First-principles data

Q: What does r2SCAN give for Hg<sub>3</sub>SnS<sub>4</sub> (space group Pm-3m, no. 221)?
A: The volume is 21.8 Å³ per atom.

Q: What does HSE06 give for InGa<sub>4</sub>PAs<sub>4</sub> (space group R3m, no. 160)?
A: The volume is 23.4 Å³ per atom.